PBEsol predicts that a (010) slab of IrCo (~8 Å thick ({0001} of the parent hexagonal lattice), outermost Co replaced by Pt) has an average nearest-neighbor distance of 2.545 angstrom, a distance between the outermost atomic planes of 6.715 angstrom and a substituent–host NN distance in the slab of 2.555 angstrom.
r²SCAN+D3(BJ) predicts that an ultrathin sheet of ordered HfS1.2Se0.8 (C2/m) (2-layer stack) has an average nearest-neighbor distance of 2.568 angstrom, a distance between the outermost atomic planes of 9.289 angstrom and an average interlayer spacing of 6.066 angstrom.
r2SCAN predicts that the (010) surface of Ag2HgGeSe3Te (Cm) (8.4 Å film) has an average nearest-neighbor distance of 2.478 angstrom, a z_max − z_min of the slab's atomic positions of 8.337 angstrom and a min. internuclear distance of 2.297 angstrom.
r2SCAN predicts that a (100)-oriented surface of Ta2InSe2S2 (Imm2) (8.5 Å thick film) has an average nearest-neighbor distance of 2.518 angstrom, a z_max − z_min of the slab's atomic positions of 7.325 angstrom and a min. internuclear distance of 2.316 angstrom.
r2SCAN gives a (10-11)-oriented surface of Nb2V3Mo2 (R-3m) (7.5 Å thick film) an average nearest-neighbor distance of 2.561 angstrom, a z_max − z_min of the slab's atomic positions of 6.525 angstrom and a min. internuclear distance of 2.486 angstrom.
r2SCAN predicts that a (11-20)-oriented surface of ordered Zr0.5Ti0.5NbN2 (P3m1) (6.0 Å thick film) has an average nearest-neighbor distance of 2.056 angstrom, a z_max − z_min of the slab's atomic positions of 4.678 angstrom and a min. internuclear distance of 1.942 angstrom.
PBEsol predicts that a (110)-oriented surface of Fe4Ge (I4/m) (4.4 Å thick film) has an average nearest-neighbor distance of 2.377 angstrom, a z_max − z_min of the slab's atomic positions of 3.469 angstrom and a min. internuclear distance of 2.359 angstrom.
HSE06 gives a (100)-oriented surface of MgTl2SiSe4 (I-42m) (11.9 Å thick film) an average nearest-neighbor distance of 2.566 angstrom, a z_max − z_min of the slab's atomic positions of 10.58 angstrom and a min. internuclear distance of 2.267 angstrom.
r2SCAN gives the (11-20) surface of CaPtP (P63/mmc) (8.0 Å film) an average nearest-neighbor distance of 2.514 angstrom, a z_max − z_min of the slab's atomic positions of 6.364 angstrom and a min. internuclear distance of 2.252 angstrom.
r2SCAN predicts that a (110)-oriented surface of La4HfAs5 (I4) (13.3 Å thick film) has an average nearest-neighbor distance of 2.859 angstrom, a z_max − z_min of the slab's atomic positions of 11.70 angstrom and a min. internuclear distance of 2.714 angstrom.
HSE06 gives a (110)-oriented surface of half-Heusler lithium zinc arsenide (F-43m) (16.6 Å thick film) an average nearest-neighbor distance of 2.538 angstrom, a z_max − z_min of the slab's atomic positions of 14.99 angstrom and a min. internuclear distance of 2.452 angstrom.
PBEsol gives a (0001) slab of BaMo3Te3 (ca. 11 Å thick, outermost barium exchanged for strontium) an average nearest-neighbor distance of 2.784 angstrom, a distance between the outermost atomic planes of 9.379 angstrom and a substituent–host NN distance in the slab of 3.353 angstrom.
HSE06 gives a (010)-oriented surface of Cu2GeO3 (Cc) (15.9 Å thick film) an average nearest-neighbor distance of 1.800 angstrom and a min. internuclear distance of 1.709 angstrom.
r2SCAN gives the (010) surface of CuIn2Se3Cl (Cm) (4.1 Å film) an average nearest-neighbor distance of 2.395 angstrom, a z_max − z_min of the slab's atomic positions of 3.362 angstrom and a min. internuclear distance of 2.222 angstrom.
HSE06 predicts that the (11-20) surface of Mg2SeTe (R-3m) (10.0 Å film) has an average nearest-neighbor distance of 2.699 angstrom, a z_max − z_min of the slab's atomic positions of 8.518 angstrom and a min. internuclear distance of 2.616 angstrom.
PBEsol gives the (100) surface of KNaSmTaO5 (P4/nmm) (11.3 Å film) an average nearest-neighbor distance of 2.080 angstrom and a min. internuclear distance of 1.829 angstrom.
r2SCAN gives a (101)-oriented surface of MgSc4Al5 (P4/mmm) (6.2 Å thick film) an average nearest-neighbor distance of 2.856 angstrom, a z_max − z_min of the slab's atomic positions of 5.443 angstrom and a min. internuclear distance of 2.697 angstrom.
r2SCAN predicts that a (110)-oriented surface of Ca3Al2Ge4 (C2/m) (15.4 Å thick film) has an average nearest-neighbor distance of 2.678 angstrom, a z_max − z_min of the slab's atomic positions of 14.25 angstrom and a min. internuclear distance of 2.476 angstrom.
r2SCAN predicts that a (100)-oriented surface of Ta4Nb5 (I4/mmm) (19.7 Å thick film) has an average nearest-neighbor distance of 2.804 angstrom, a z_max − z_min of the slab's atomic positions of 17.82 angstrom and a min. internuclear distance of 2.717 angstrom.
r²SCAN+rVV10 gives an ultrathin sheet of BiAsSe3 (R3m) (layer count 1) an average nearest-neighbor distance of 2.757 angstrom, a distance between the outermost atomic planes of 6.757 angstrom and a length of lattice vector a of 3.939 angstrom.
PBEsol predicts that a (100)-oriented surface of AgCu2Al4 (I4mm) (5.5 Å thick film) (remark: doubtful: the cells may differ in a second way, such as a distortion that only some of them made, so their differences needn't come from the stated change) has an average nearest-neighbor distance of 2.519 angstrom and a z_max − z_min of the slab's atomic positions of 5.563 angstrom.
r2SCAN gives a (11-20)-oriented surface of Pt7Ni2 (P-31m) (4.7 Å thick film) an average nearest-neighbor distance of 2.511 angstrom, a z_max − z_min of the slab's atomic positions of 3.435 angstrom and a min. internuclear distance of 2.455 angstrom.
r2SCAN gives the (11-20) surface of Ru2Co (P-6m2) (5.3 Å film) (remark: doubtful) an average nearest-neighbor distance of 2.484 angstrom, a z_max − z_min of the slab's atomic positions of 3.948 angstrom and a min. internuclear distance of 2.432 angstrom.
r2SCAN gives the (110) surface of Sc3RhCo2 (P4/mmm) (8.8 Å film) an average nearest-neighbor distance of 2.666 angstrom, a z_max − z_min of the slab's atomic positions of 6.793 angstrom and a min. internuclear distance of 2.620 angstrom.